Calculated properties

We ran DD-PBE0 on HSE06 geometries on Ir on Zr's site in monoclinic ZrO2 (P21/c) (charge +2, spin 3/2, about C1 symmetry, nucleus: Ir with 6 O at 1.87 to 2.01 Å, part of the defect and with the most spin) (remark: transition-metal guests' couplings missed their lab check; much of the isotropic part may be the PAW potential's error; the PAW potential made test molecules' isotropic parts too large; the orbital term is left out, and may be large; the isotropic part lacks core polarization) and found that its ¹⁹³Ir isotropic hyperfine coupling constant A_iso is -72.1 MHz. When iridium on the indium site in bixbyite In₂O₃ (Ia3̄, cubic) (charge +3, spin 3/2, on the In site with 6 O at a mean 2.18 Å, about S6 symmetry, nucleus: Ir with 6 O at 1.93 Å, part of the defect and with the most spin) is calculated with DD-PBE0 on HSE06 geometries (remark: transition-metal guests' couplings missed their lab check; much of the isotropic part may be the PAW potential's error; the PAW potential made test molecules' isotropic parts too large; the orbital term is left out, and may be large; the isotropic part lacks core polarization), the ¹⁹³Ir isotropic hyperfine coupling constant A_iso is -69.0 MHz. When Ir on Ga's site in wurtzite GaN (P63mc) (charge -1, spin 3/2, about C3v symmetry, nucleus: Ir with 4 N at 2.11 to 2.14 Å, part of the defect and with the most spin) is calculated with PBEsol on HSE06 geometries (remark: transition-metal guests' couplings missed their lab check; much of the isotropic part may be the PAW potential's error; the PAW potential made test molecules' isotropic parts too large; the orbital term is left out, and may be large; the isotropic part lacks core polarization), the ¹⁹³Ir isotropic hyperfine coupling constant A_iso is -30.5 MHz. When iridium on the germanium site in rutile GeO₂ (charge 0, spin 1/2, about D2h symmetry, nucleus: Ir with 6 O at 1.94 to 1.97 Å, part of the defect and with the most spin) is calculated with PBEsol on HSE06 geometries (remark: transition-metal guests' couplings missed their lab check; much of the isotropic part may be the PAW potential's error; the PAW potential made test molecules' isotropic parts too large; the orbital term is left out, and may be large; the isotropic part lacks core polarization), the ¹⁹³Ir isotropic hyperfine coupling constant A_iso is -45.8 MHz.